Q: What does r2SCAN on HSE06 geometries give for a substitutional cobalt dopant (CoSi) in diamond cubic Si (charge -2, spin 3/2, about Td symmetry, nucleus: Si with 4 Si at 2.36 Å, 5.44 Å from the atom with the most spin, mean of 6 alike) (remark: sensitive to the k-mesh; the isotropic part lacks core polarization)?
A: The isotropic ²⁹Si hyperfine coupling a is -0.45 MHz and the axial ²⁹Si hyperfine coupling b (A∥ = a + 2b) is -0.07 MHz.